DFT results

RPBE run on Ni solute atom at the Σ3 (112) symmetric tilt grain boundary about [1-10] in fcc Al, solute coverage of one atom per 0.78 nm² (remark: only its sign in r2SCAN was checked against measurements; may depend on the cell's size) finished: change in ideal work of separation per segregant atom, Rice-Wang thermodynamic model, segregant remaining at its as-fractured site (negative if embrittling) = 0.82 eV
DFT-PBEsol run on In at the Σ3 (110) twist grain boundary in bcc Mo, one solute atom per 0.84 nm² (remark: only its sign in r2SCAN was checked against measurements) finished: change in ideal work of separation per segregant atom, Rice-Wang thermodynamic model, segregant remaining at its as-fractured site (negative if embrittling) = -2.06 eV
DFT-PBEsol run on interstitial F atom at the TiN(111)/C54-TiSi₂(001) coincidence interface with N termination on the TiN side, solute density one per 1.38 nm², 7:19 coincidence cell, 4.2° rotation, TiN strained by -3.1% and -3.6%, cell setting with a shortest and c longest (remark: the same calculation in r2SCAN missed its lab check; an idealized interface, with no sites tried inside the TiN; on the faces it's nearly two separate defects; the fracture surfaces are metastable; may depend strongly on the coverage; the conductor would break within itself first) finished: Rice-Wang ΔW_sep per solute, solute retained on the cleaved TiN surface (< 0 embrittling) = -0.93 eV
RPBE run on Mg at the Σ7 symmetric tilt GB with (321) boundary plane and [-111] rotation axis in fcc Ir, solute coverage of one atom per 0.83 nm² (remark: only its sign in r2SCAN was checked against measurements) finished: ΔW_sep per solute atom (Rice-Wang), solute at the most stable site of either fracture surface, negative for embrittlement = -1.25 eV